Compound  Space group  Case  Theory  Remark  Result
BaZn3Ga4  P4/mmm  neutral Ba vacancy, 32-atom cell, from the pure elements  SG4  doubtful: it includes the strain energy of another functional's geometry  formation energy E<sub>f</sub> 3.65 eV
BiSi<sub>2</sub>Ti<sub>5</sub>  No. 69  substitutional lead impurity at the silicon site, on 1 of 8 sublattice sites  hybrid DFT (HSE06)  -  near-Fermi-level density of states (DOS, window half-width ≈ 0.4 eV) 0.654 states/eV per atom
CdP2  Pna21  Li substituting for Cd, 1 in 8  hybrid DFT (HSE06)  doubtful: it includes the strain energy of another functional's geometry  substitutional energy 0.51 eV
Tl2SeSO4F2  Pm  -  SevenNet-0 (machine-learned potential)  -  average volume per atom 21.8 Å³/atom
In<sub>3</sub>Pd<sub>2</sub>  No. 164  substitutional niobium impurity at the palladium site, dopant: Nb, 5.56%  DFT (r2SCAN)  -  lattice parameter along the a axis 4.571 angstrom; c-axis length 5.578 angstrom; avg. dopant–NN distance (11 neighbors) 2.934 angstrom; change in average atomic volume 1.067 %
Li2Ba2SbBi  P-6m2  Se substituting for Bi, 1 in 4  hybrid DFT (HSE06)  -  calculated largest gap near E<sub>F</sub> 1.237 eV; calculated energy of the lowest unoccupied state relative to the highest occupied state 0.000 eV
Sn2SbTeSe3  C2  -  DFT (r2SCAN)  -  near-Fermi-level density of states (DOS, window half-width ≈ 0.4 eV) 0.323 states/eV per atom; ΔE<sub>mix</sub> vs. Fdd2 Sn<sub>2</sub>SbSe<sub>4</sub> and Fdd2 Sn<sub>2</sub>SbTe<sub>4</sub> 3.073 meV per atom
wolframite-type MgO<sub>4</sub>W  No. 13  substitutional yttrium impurity at the tungsten site, on 1 of 8 sublattice sites  vdW-DF-cx  -  total spin magnetic moment of the cell 3 μ_B; max. atomic spin moment m<sub>s</sub> 0.732 μ_B